Computed values

1. NaAs4N3O6 (#191): HSE06+D3(BJ) CBM effective mass 0.40 m₀
2. Ga2Se2Te (#109), biaxially strained by +1.5% in the (001) plane: SOGGA CBM effective mass 0.35 m₀
3. LiAsO2 (P21/m): rev-vdW-DF2 CBM effective mass 0.84 m₀
4. C26H18N4Ni (#36), under 3 GPa pressure: DFT-HSE06 CBM effective mass 1.55 m₀